Simulation summary

Compound, Space group, System, Functional, Remark, Result, experiment
La2RhSe(11-20) surface, "R-3m, #166", 4.1 Å film, r2SCAN, -, vacuum work function 2.85 eV, -
hexagonal diamond Si, P63/mmc, "Co substituting for Si, 1 in 36", HSE06, doubtful, net magnetic moment of the simulation cell (spin only) 1 Bohr magnetons; maximum local spin moment 1.145 Bohr magnetons, -
Hf6GaSb2, "P-62m, #189", "lead substituting for antimony, 1 in 6", HSE06, -, electronic density of states near the Fermi level (within about 0.4 eV) 0.301 states/eV per atom, -
YFeGe2, "R-3m, #166", -, optB86b-vdW, not the ground state, electronic density of states near the Fermi level (within about 0.4 eV) 0.817 states/eV per atom; DOS spin polarization near E_F -38.51 %; maximum local spin moment 1.388 Bohr magnetons, -
AgCl(100) surface, "P4_2/mnm, #136", 14.1 Å film, HSE12, -, theoretical band gap E_g 2.89 eV, "bulk AgCl (rock-salt, Fm-3m): band gap 3.2 eV (300 K, indirect)"
TaB2(100) surface, "I4_1/amd, #141", 9.5 Å film, rVV10, doubtful: it includes the strain energy of another functional's geometry, surface energy 2.54 J/m^2, -
HfS2, R-3m, "sheet, 2 layers", HSE06+D3, -, cleavage energy 0.25 J/m^2, -
CaScTiPt2(100) surface, "I-4m2, #119", 6.6 Å film, SevenNet-0 (machine-learned potential), -, surface energy 0.92 J/m^2, -
CaIrO3, "P6_322, #182", "sulfur substituting for oxygen, 1 in 18", r2SCAN, -, electronic density of states near the Fermi level (within about 0.4 eV) 0.393 states/eV per atom, -
NbIrNi4, "F-43m, #216", -, AM05, -, electronic density of states near the Fermi level (within about 0.4 eV) 1.146 states/eV per atom, -
Au3Sn2Sb2, C2/m, "Ag substituting for Au (7-fold site), 1 in 12", PBEsol, -, substitution energy E_sub 0.43 eV, -
Mg2Zr2Ti, I4/mmm, "(110) surface, 8.5 Å film", LDA, doubtful: it includes the strain energy of another functional's geometry, surface energy 1.55 J/m^2, -